Calculated properties

Crystal	System	Theory	Remark	Result
Mo at the Σ9 (221)[1-10] symmetric tilt grain boundary in fcc Cu	taking the place of copper atoms, 2.61 solute atoms per square nanometre	r²SCAN	-	d_min(Mo-Cu) 2.44 angstrom; Bader charge of the Mo solute 0.62 e; extra boundary-normal displacement of the grains compared with the clean boundary (positive = expansion) 0.07 angstrom
c-[CH2CH2CHCHCH2CHCHCH]* + O* → c-[CCH2CH2CHCHCH2CHCH]* + OH* on Rh(211)	-	harmonic transition-state theory on RPBE//rev-vdW-DF2	-	log₁₀(k1/s⁻¹), forward step, per site with θ = 1 for each adsorbed reactant, T = 200 °C -0.1; log₁₀(k1/s⁻¹), forward step, per site with θ = 1 for each adsorbed reactant, T = 300 °C 2.2; log₁₀(k1/s⁻¹), forward step, per site with θ = 1 for each adsorbed reactant, T = 400 °C 3.8; common logarithm of the rate constant of the back reaction in s⁻¹ per site, at 300 °C and unit coverages -1.0
one Na atom on a free-standing 1H-NbS2 monolayer with a top-bottom S vacancy pair at the closest possible separation	-	rev-vdW-DF2	not checked against measurements; a trap on the path costs more to leave	barrier to cross the sheet from its landing position 2.95 eV
amorphous In-Ga-Zn oxide (In:Ga:Zn = 1:3:2)	In atom (bonded to 5 O; 3.91 Å from the defect) at an O vacancy (charge 0; the missing O was bonded to 2 In, 1 Ga and 1 Zn; nearest metals In at 1.4 Å, Ga at 1.6 Å, In at 2.5 Å, Zn at 2.6 Å and Ga at 3.7 Å)	LAK on r2SCAN geometries	such values missed their lab check, which had only other elements; a learned potential made the glass; the sign means little, as η is near 1	¹¹⁵In C_Q 259 MHz
O interstitial in a metal–insulator–metal stack of amorphous SiO2 with Pt(111) electrodes	2.0 angstrom from the electrode's outer atomic plane at interface no. 1, 9.9×10¹³ per square centimetre	LAK	one site in one model; run without spin; only its sign was checked against measurements	ΔΦB,n (> 0 when the effective work function increases) 0.33 eV
isolated neutral Ge–Ru atom pair	lowest-energy state found, with respect to the isolated atoms	scalar-relativistic ωB97M-V	not checked against measurements	pair potential V(r) at r = 1.3 Å 36.26 eV; pair potential V(r) at r = 1.4 Å 21.24 eV; pair potential V(r) at r = 1.5 Å 11.74 eV; pair potential V(r) at r = 1.6 Å 5.761 eV; pair potential V(r) at r = 1.8 Å -0.437 eV; pair potential V(r) at r = 2 Å -2.538 eV
sapphire (Al2O3)	interstitial O, charge 0, atom: O with 4 Al at 1.84 to 2.05 Å, 3.2 Å from the defect	r2SCAN ΔSCF	such values missed their lab check	O 1s XPS chemical shift relative to the defect-free host -0.19 eV; initial-state contribution to the O 1s core-level shift relative to the perfect crystal -0.15 eV; final-state term of the O 1s CLS (referenced to the defect-free bulk) -0.04 eV
gaseous GeH2(py)	name: dihydrido(pyridine)germanium	B2GP-PLYP-D3(BJ)//ωB97X-D3(BJ)	not checked against measurements	vertical ionization potential 7.44 eV; adiabatic ionisation energy 6.69 eV; electron affinity at the fixed neutral geometry 0.15 eV; EA (adiabatic) 0.51 eV; E(neutral) − E(anion) at the anion's equilibrium geometry 0.71 eV